First-principles data

compound & symmetry & method & result \\
\hline
Cu2AgAu6 & C2/m & DFT (r2SCAN) & reflectivity (450 nm) 47 %; reflectivity (550 nm) 61 %; reflectivity (633 nm) 75 %; reflectivity (650 nm) 79 % \\
Bi$_{3}$SbO$_{7}$ & P$\bar{1}$ & DFT (r2SCAN) & stiffness matrix element C$_{24}$ 1.6 GPa; stiffness matrix element C$_{25}$ -10.4 GPa; stiffness matrix element C$_{26}$ -17.0 GPa; stiffness matrix element C$_{34}$ 24.8 GPa; stiffness matrix element C$_{35}$ 11.1 GPa; stiffness matrix element C$_{36}$ -14.0 GPa \\
Mn$_{2}$Y$_{2}$GeSiC & Cm & DFT (r2SCAN) & occupied Ge 4p band center relative to the Fermi level -3.14 eV; Si 3p electron count per atom (filled states) 3.2; occupied Si 3p band center relative to the Fermi level -3.16 eV; C 2p electron count per atom (filled states) 3.4; occupied C 2p band center relative to the Fermi level -3.27 eV \\
AlZrMg & P$\bar{6}$2m & DFT (r2SCAN) & reflectivity (450 nm) 50 %; reflectivity (550 nm) 57 %; reflectivity (633 nm) 55 %; reflectivity (650 nm) 55 % \\
AlCoFe$_{14}$ & Cmmm & DFT (r2SCAN) & nearest-neighbour Fe–Fe distance 2.44 Å; minimum Fe–Co interatomic distance 2.46 Å; minimum Fe–Al interatomic distance 2.48 Å \\
grossite calcium dialuminate & - & r2SCAN + spin-orbit coupling & SOC-induced valence-band spin splitting 0.00 meV; valence-band spin-splitting coefficient α 0.00 eV Å; CB spin splitting 0.00 meV; coefficient α of the linear-in-k spin splitting in the conduction band 0.00 eV Å \\
PdCaO$_{3}$ & P6$_{3}$22 & DFT (r2SCAN) & stiffness matrix element C$_{11}$ 140 GPa; stiffness matrix element C$_{12}$ 75.8 GPa; stiffness matrix element C$_{13}$ 68.9 GPa; stiffness matrix element C$_{33}$ 312 GPa; stiffness matrix element C$_{44}$ 50.9 GPa \\
OsRb$_{4}$O$_{4}$ & I4/m & DFT (r2SCAN) & mean Rb Bader volume 25.3 Å³; mean Os Bader volume 21.8 Å³; mean O Bader volume 16.0 Å³ \\